First-principles data

* rubidium indium diselenide (RbInSe2) (space group No. 12): r²SCAN electron effective mass 0.16 m_0